DFT results

Crystal, Case, Method, Remark, "O 1s binding energy shift without final-state effects, relative to the O average in the defect-free film [eV]", Initial-state O 1s core-level binding energy shift relative to the same atom in the defect-free structure [eV]
InGaZnO4 in the amorphous state, "O atom (bonded to 2 In and 2 Ga; 3.10 Å from the defect) at an O vacancy (charge 0; the missing O was bonded to 1 Ga and 3 Zn; nearest metals Zn at 1.7 Å, Zn at 1.8 Å, Ga at 1.8 Å, Zn at 2.6 Å and In at 3.4 Å)", DFT (r2SCAN), not checked against measurements; a learned potential made the glass; with the core hole its sign may differ, -0.14, -0.06
amorphous oxide with a metal composition of In:Ga:Zn = 3:1:2, "O atom (bonded to 1 In, 1 Ga and 2 Zn; 2.83 Å from the defect) at interstitial H (charge +1; as a hydroxyl; nearest metals Zn at 2.3 Å, Zn at 2.3 Å, Zn at 2.5 Å, In at 2.6 Å and In at 2.7 Å)", DFT (r2SCAN), "not checked against measurements; a learned potential made the glass; without the cell's charged background, about 0.2 eV higher per unit of positive charge; with the core hole its sign may differ", -0.35, -0.24